Calculations on Co₃ZnSn₂ (P-6m2, hexagonal) with DFT-r2SCAN yield a mean atomic volume of 16 A^3/atom.